bare W(110) surface, H2O adsorbed on a full inhibitor layer of benzaldehyde (bound by benzaldehyde → C7H5O* + ½ H2; 2.0 per nm²), supercell area of 1.48 nm²
functional: r²SCAN+rVV10
remark: includes a rearrangement of the surface
shortest distance from the molecule's O to the surface's W: 2.32 Å
net Bader charge of the adsorbed molecule: -0.01 e

an N vacancy near the interface of SiO2 on the polar faces of GaN, 3.9 Å into the GaN from interface 1, the Ga face, (0001), of GaN against SiO2, at a site bonded to 4 Ga
functional: HSE06
remark: one site in one model; not converged with the cell's size; this method missed its lab check
effective correlation energy U (charge +2): -0.10 eV

low-density non-crystalline InGaZnO4 (mass density 4.75 g/cm³), O atom (bonded to 1 In and 2 Zn; 2.97 Å from the defect) at an O vacancy holding one H (charge +1; as H on metal; the missing O was bonded to 1 Ga and 3 Zn; nearest metals Ga at 1.7 Å, Zn at 2.0 Å, Zn at 2.3 Å, Zn at 2.6 Å and Ga at 3.8 Å)
functional: HSE06 on r²SCAN geometries
remark: such values missed their lab check; a learned potential made the glass
quadrupole coupling C_Q of ¹⁷O: 5.80 MHz

3C-SiC (space group F-43m, cubic), lead at the carbon position (PbC), neutral charge state
functional: HSE06
on-site force constant of Pb (in any direction): 26.1 eV/Å²